1. TiPtSi2 in Pmn2_1, (100) facet, slab thickness = 4.0 Å: PBE mean distance to the closest neighbouring atom 2.463 Å, separation of the film's two opposite outermost atomic planes 2.296 Å, shortest nearest-neighbor distance 2.425 Å